the Boltzmann equation for a metal (r2SCAN, scaled by Ziman's formula, with PBEsol's spin-orbit correction) run on HfTiSi2Te2 (space group P4mm), spin-orbit: if heavy finished: phonon-limited resistivity at 77 K by Ziman's formula in r2SCAN, with any correction for spin-orbit coupling = 2.35 μΩ cm
the Boltzmann equation for a metal (r2SCAN, scaled by Ziman's formula, with PBEsol's spin-orbit correction) run on ScHf3B8 (space group P6/mmm), spin-orbit: if heavy finished: phonon-limited resistivity at 77 K by Ziman's formula in r2SCAN, with any correction for spin-orbit coupling = 0.47 μΩ cm
the Boltzmann equation for a metal (r2SCAN, scaled by Ziman's formula, with PBEsol's spin-orbit correction) run on Nb3Re4Al2 (space group I4/mmm, tetragonal), spin-orbit: if heavy finished: phonon-limited resistivity at 77 K by Ziman's formula in r2SCAN, with any correction for spin-orbit coupling = 4.20 μΩ cm
the Boltzmann equation for a metal (r2SCAN, scaled by Ziman's formula, with PBEsol's spin-orbit correction) run on Pt2AgCd (space group I4/mmm, tetragonal), spin-orbit: if heavy finished: phonon-limited resistivity at 77 K by Ziman's formula in r2SCAN, with any correction for spin-orbit coupling = 1.20 μΩ cm
the Boltzmann equation for a metal (r2SCAN, scaled by Ziman's formula, with PBEsol's spin-orbit correction) run on D022 HfAl3, spin-orbit: if heavy finished: phonon-limited resistivity at 77 K by Ziman's formula in r2SCAN, with any correction for spin-orbit coupling = 1.07 μΩ cm
the Boltzmann equation for a metal (r2SCAN, scaled by Ziman's formula, with PBEsol's spin-orbit correction) run on Ac5InTe4 (space group I4/m, tetragonal), spin-orbit: if heavy finished: phonon-limited resistivity at 77 K by Ziman's formula in r2SCAN, with any correction for spin-orbit coupling = 9.26 μΩ cm
the Boltzmann equation for a metal (r2SCAN, scaled by Ziman's formula, with PBEsol's spin-orbit correction) run on CdInTe2 (space group R-3m, rhombohedral), spin-orbit: if heavy finished: phonon-limited resistivity at 77 K by Ziman's formula in r2SCAN, with any correction for spin-orbit coupling = 5.04 μΩ cm
the Boltzmann equation for a metal (r2SCAN, scaled by Ziman's formula, with PBEsol's spin-orbit correction) run on PdPtCu6 (space group Fm-3m), spin-orbit: if heavy finished: phonon-limited resistivity at 77 K by Ziman's formula in r2SCAN, with any correction for spin-orbit coupling = 0.66 μΩ cm
the Boltzmann equation for a metal (r2SCAN, scaled by Ziman's formula, with PBEsol's spin-orbit correction) run on Sr7Bi3O2 (space group I4/mmm, tetragonal) finished: phonon-limited resistivity at 77 K by Ziman's formula in r2SCAN, with any correction for spin-orbit coupling = 22.19 μΩ cm
the Boltzmann equation for a metal (r2SCAN, scaled by Ziman's formula, with PBEsol's spin-orbit correction) run on La3ThP4 (space group Pm-3m, cubic), spin-orbit: if heavy finished: phonon-limited resistivity at 77 K by Ziman's formula in r2SCAN, with any correction for spin-orbit coupling = 3.32 μΩ cm
the Boltzmann equation for a metal (r2SCAN, scaled by Ziman's formula, with PBEsol's spin-orbit correction) run on Sc3BiSb2 (space group Immm), spin-orbit: if heavy finished: phonon-limited resistivity at 77 K by Ziman's formula in r2SCAN, with any correction for spin-orbit coupling = 2.99 μΩ cm
the Boltzmann equation for a metal (r2SCAN, scaled by Ziman's formula, with PBEsol's spin-orbit correction) run on HfTaZnGa4Ge (space group Pmm2, orthorhombic), spin-orbit: if heavy finished: phonon-limited resistivity at 77 K by Ziman's formula in r2SCAN, with any correction for spin-orbit coupling = 2.30 μΩ cm
the Boltzmann equation for a metal (r2SCAN, scaled by Ziman's formula, with PBEsol's spin-orbit correction) run on Co3SnGe2 (space group P-62m) finished: phonon-limited resistivity at 77 K by Ziman's formula in r2SCAN, with any correction for spin-orbit coupling = 1.23 μΩ cm
the Boltzmann equation for a metal (r2SCAN, scaled by Ziman's formula, with PBEsol's spin-orbit correction) run on CaIrSi (space group Pnma, orthorhombic), spin-orbit: if heavy finished: phonon-limited resistivity at 77 K by Ziman's formula in r2SCAN, with any correction for spin-orbit coupling = 6.50 μΩ cm
the Boltzmann equation for a metal (r2SCAN, scaled by Ziman's formula, with PBEsol's spin-orbit correction) run on mitrofanovite Pt3Te4 (space group R-3m) finished: phonon-limited resistivity at 77 K by Ziman's formula in r2SCAN, with any correction for spin-orbit coupling = 4.59 μΩ cm
the Boltzmann equation for a metal (r2SCAN, scaled by Ziman's formula, with PBEsol's spin-orbit correction) run on Ti5CuBi3 (space group P63/mcm, hexagonal) finished: phonon-limited resistivity at 77 K by Ziman's formula in r2SCAN, with any correction for spin-orbit coupling = 10.06 μΩ cm
the Boltzmann equation for a metal (r2SCAN, scaled by Ziman's formula, with PBEsol's spin-orbit correction) run on Ta3W4B2 (space group Cmmm, orthorhombic), spin-orbit: if heavy finished: phonon-limited resistivity at 77 K by Ziman's formula in r2SCAN, with any correction for spin-orbit coupling = 1.71 μΩ cm
the Boltzmann equation for a metal (r2SCAN, scaled by Ziman's formula, with PBEsol's spin-orbit correction) run on Hf2InC MAX phase, spin-orbit: if heavy finished: phonon-limited resistivity at 77 K by Ziman's formula in r2SCAN, with any correction for spin-orbit coupling = 2.00 μΩ cm
the Boltzmann equation for a metal (r2SCAN, scaled by Ziman's formula, with PBEsol's spin-orbit correction) run on ReTcO6 (space group Fm-3m, cubic), spin-orbit: if heavy finished: phonon-limited resistivity at 77 K by Ziman's formula in r2SCAN, with any correction for spin-orbit coupling = 0.51 μΩ cm
the Boltzmann equation for a metal (r2SCAN, scaled by Ziman's formula, with PBEsol's spin-orbit correction) run on Ta2B (space group I4/m, tetragonal), spin-orbit: if heavy finished: phonon-limited resistivity at 77 K by Ziman's formula in r2SCAN, with any correction for spin-orbit coupling = 2.89 μΩ cm
the Boltzmann equation for a metal (r2SCAN, scaled by Ziman's formula, with PBEsol's spin-orbit correction) run on TiWSi4 (space group F222, orthorhombic), spin-orbit: if heavy finished: phonon-limited resistivity at 77 K by Ziman's formula in r2SCAN, with any correction for spin-orbit coupling = 2.61 μΩ cm
the Boltzmann equation for a metal (r2SCAN, scaled by Ziman's formula, with PBEsol's spin-orbit correction) run on hP6-WB2, spin-orbit: if heavy finished: phonon-limited resistivity at 77 K by Ziman's formula in r2SCAN, with any correction for spin-orbit coupling = 1.26 μΩ cm
the Boltzmann equation for a metal (r2SCAN, scaled by Ziman's formula, with PBEsol's spin-orbit correction) run on Hf2ZrB4 (space group Immm, orthorhombic), spin-orbit: if heavy finished: phonon-limited resistivity at 77 K by Ziman's formula in r2SCAN, with any correction for spin-orbit coupling = 1.50 μΩ cm
the Boltzmann equation for a metal (r2SCAN, scaled by Ziman's formula, with PBEsol's spin-orbit correction) run on HfTaB2N (space group R3m, rhombohedral), spin-orbit: if heavy finished: phonon-limited resistivity at 77 K by Ziman's formula in r2SCAN, with any correction for spin-orbit coupling = 2.11 μΩ cm